Computed values

Compound & Case & Method & ΔE vs. the undeformed cell [meV/atom] & Average in-plane stress (σ$_{xx}$ + σ$_{yy}$)/2 (tensile > 0) [GPa] \\
\hline
NaCl-type calcium monotelluride & under biaxial strain of +3% in the (110) plane & vdW-DF-cx & 13.07 & 2.177 \\